According to GGA-PBEsol, the (010) orthorhombic nickel germanide surface [Pnma] (3.4 Å thin film) has a density of states within about 0.4 eV of the Fermi level of 0.697 states/eV per atom. According to GGA-PBEsol, a neutral N interstitial in Ti2CrCN2 [Immm] (30-atom cell) has a density of states within about 0.4 eV of the Fermi level of 0.452 states/eV per atom, a spin polarisation near the Fermi level of 12.68 %, a net spin moment of the cell of 5.789 μB and a largest spin moment on one atom of 1.709 μB.